HSE06 run on 4H-silicon carbide (space group P6_3mc, No. 186), native C interstitial adjacent to substitutional vanadium on the Si site, 4H polytype, charge +1, spin 1, on the quasi-cubic site of Si, about C3v symmetry, nucleus: C with 1 C at 1.32 Å and 1 V at 1.75 Å, part of the defect, 1.75 Å from the atom with the most spin (remark: the ground state is unsure) finished: principal ¹³C hyperfine coupling constant of smallest magnitude = 4.78 MHz, middle principal component of the carbon-13 HFC tensor (ordered by magnitude) = 4.78 MHz, ¹³C hyperfine principal value Azz (largest in magnitude) = -15.7 MHz, core-polarization contribution to the ¹³C isotropic hyperfine coupling constant = -19.4 MHz